Computed values

vdW-DF-cx gives orthorhombic RbCN (Pmmn, No. 59) (remark: doubtful) a hole mass (harmonic mean over directions) of 3.810 m_e.
r²SCAN gives rhombohedral KNa4F5 (R-3m, No. 166) (remark: doubtful) a hole mass (harmonic mean over directions) of 3.425 m_e.
PBEsol predicts that orthorhombic SrCaMgAsBi (Cmc2_1, No. 36) (remark: doubtful: two programs disagree under PBEsol) has a hole mass (harmonic mean over directions) of 0.264 m_e.
LDA+U predicts that orthorhombic Hf2PbSiO8 (Cmm2, No. 35) has a hole mass (harmonic mean over directions) of 1.953 m_e.
BEEF-vdW predicts that monoclinic TiSe2Br2 (C2/m, No. 12) has a hole mass (harmonic mean over directions) of 2.858 m_e.
PBEsol gives rhombohedral Ag3AuTe2 (R32, No. 155) a hole mass (harmonic mean over directions) of 0.641 m_e, an elastic constant C11 of 81.33 GPa, an elastic constant C12 of 65.36 GPa, an elastic constant C13 of 19.63 GPa and an elastic constant C33 of 77.80 GPa.
PBEsol predicts that rhombohedral Al2AsSb (R3m, No. 160) has a hole mass (harmonic mean over directions) of 0.191 m_e, a shear modulus (Hill average) of 32.86 GPa, a Young's modulus (Hill average) of 83.52 GPa, an elastic constant C11 of 109.4 GPa and an elastic constant C12 of 37.85 GPa.
r²SCAN+D3(BJ) predicts that monoclinic LuSc3C2F4 (Cm, No. 8) (remark: doubtful) has a hole mass (harmonic mean over directions) of 1.022 m_e.
mBJ+SOC gives tetragonal Mg2PbGeAs4 (I-4, No. 82) a hole mass (harmonic mean over directions) of 0.228 m_e.
r²SCAN predicts that orthorhombic SrPbHf2S5O (Imm2, No. 44) has a hole mass (harmonic mean over directions) of 1.272 m_e and a highest zone-centre vibration of the computed cell of 593.7 cm⁻¹.
PBEsol predicts that Cs2SrH4 (I4/mmm) has a hole mass (harmonic mean over directions) of 1.040 m_e, a shear modulus (Hill average) of 10.23 GPa, a Young's modulus (Hill average) of 25.21 GPa, an elastic constant C11 of 36.76 GPa and an elastic constant C12 of 5.20 GPa.
LDA predicts that orthorhombic MgScGaO4 (Imma, No. 74) has a hole mass (harmonic mean over directions) of 1.131 m_e.
PBEsol predicts that CsPbSe3 (P-1) (remark: doubtful) has a hole mass (harmonic mean over directions) of 0.379 m_e.
HSE06+D3(BJ) gives monoclinic InAsS3 (C2/m, No. 12) (remark: doubtful) a hole mass (harmonic mean over directions) of 0.598 m_e.
LDA gives triclinic Lu3CuO6 (P-1, No. 2) (remark: doubtful) a hole mass (harmonic mean over directions) of 1.231 m_e.
HSE06 gives trigonal BaCa2SrNb2O9 (P-3m1, No. 164) (remark: doubtful) a hole mass (harmonic mean over directions) of 1.867 m_e.